According to HSE06 + Boltzmann transport with a constant mean free path, BaTaSe3 in P63/mmc (r2SCAN-relaxed structure) (remark: the same calculation in r2SCAN missed its lab check; without dispersion, so weakly bound layers or chains may lie too far apart; so anisotropic that a polycrystal's value can lie far from the mean) has an ordinary low-field Hall coefficient RH for B ∥ a at 295 K (negative for electrons) of -10.2 ×10⁻¹⁰ m³/C, an ordinary Hall coefficient R0 in the low-field limit (T = 295 K, H ∥ c, negative for electrons) of -104 ×10⁻¹⁰ m³/C and a low-field ordinary Hall constant at 295 K, averaged over field directions (positive if hole-like) of -41.4 ×10⁻¹⁰ m³/C.